DFT results

1. gaseous AsBr2⁺, singlet, cation of: arsenic dibromide: ωB97X-D3(BJ) central atom–ligand distance d(As–Br) 2.209 Å, Br–As–Br angle 103 °